Computed values

compound	case	theory	remark	dTS(Si–C) of the bond cleaved in the reaction [angstrom]	lower limit of the transition-state imaginary frequency [cm-1]	ZPE correction to Ea [eV]
clean TiN(100) surface	reaction C12H28NSi* → CH3* + C11H25NSi* at a full inhibitor layer of (dimethylamino)dimethyl(octyl)silane (bound by SiMe2(nOct)(NMe2) → SiC12H28N* + ½ H2; 1.1 per nm²), 1.78 nm² cell	r²SCAN+rVV10	the saddle may be that of another motion	2.59	127	-0.05